First-principles data

r²SCAN+D3(BJ)-ATM gives Va(Se)[0] in BaAu₂SiSe₄ [I222] (32-atom supercell) a computed widest gap in the density of states around EF of 1.312 eV and a computed energy of the lowest unoccupied state relative to the highest occupied state of 1.312 eV.
HSE gives Sn₂SiN₄ [Imma] an average distance from Sn to its 4 nearest neighbors of 2.090 Å.
mTASK gives the (100) KBiO₂ surface [C2/c] (film 6.4 angstroms in thickness) an electron affinity (EA) of 0.85 eV.
LDA predicts that Li substituting for Mg in MgZn3Si2O8 [Imm2] (1 in 4) (remark: doubtful: the moment doesn't fit the electron count, so bands are partly filled on this k-mesh) has a net spin magnetisation per cell of 0.869 μ_B and a max. atomic spin moment ms of 0.071 μ_B.
r²SCAN gives Pb₈Cd₂SeS₅Te₄ [Cm] an electron effective mass of 0.23 m_0.
PBEsol+SOC predicts that NdAl2Ge2 [P-3m1] has a D(E) averaged from about 0.2 eV below to about 0.2 eV above EF of 1.290 states/eV per atom, a max. atomic spin moment ms of 3.120 μ_B and a maximum on-site orbital magnetic moment (absolute value) of 2.412 μ_B.
HSE12s gives the (112̄0) CaNbB₄ surface [P6/mmm] (film 9.3 angstroms in thickness) a computed electronic band gap of 0.00 eV.
HLE17 predicts that the (001) Au₂GeBi₂ surface [P1̄] (film 9.0 angstroms in thickness) has a work function φ of 4.64 eV.
HSE12s gives a slab cut parallel to the (100) plane of TiWCu (slab thickness of about 8 Å, indexed in the ordered cell, Cu atoms nearest the surface replaced with Ag) (remark: doubtful: the cells may be in different spin or electronic states, so their differences needn't come from the stated change) a work function φ of 3.80 eV.
GGA-PBEsol gives Sc₅SiS₄ [I4/m] a D(E) averaged from about 0.2 eV below to about 0.2 eV above EF of 0.413 states/eV per atom, a G_VRH of 62.49 GPa, a VRH-averaged elastic modulus E of 155.6 GPa, a c11 of 219.1 GPa, a c12 of 53.38 GPa and a c13 of 31.20 GPa.
r²SCAN gives the (112̄0) Eu₂PI surface [R3̄m] (film 6.4 angstroms in thickness) a magnetic moment per atom of 3.50 μ_B/atom.
GGA-PBEsol predicts that the (010) SrCa₃Ge₂ surface [Pmc2₁] (film 9.0 angstroms in thickness) has an electron affinity (EA) of 2.31 eV.